First-principles data

Pd12Cu3Ga in P4/mmm was studied in r²SCAN, where its states at the Fermi level equals 1.02 per eV per atom.

MgHfPd in P4/nmm was studied in r²SCAN, where its interband ε2 (0.5 eV) equals 29, its interband ε2 (0.75 eV) equals 29, its interband ε2 (1 eV) equals 19, its interband ε2 (1.25 eV) equals 16, its interband ε2 (1.5 eV) equals 19 and its interband ε2 (2 eV) equals 21.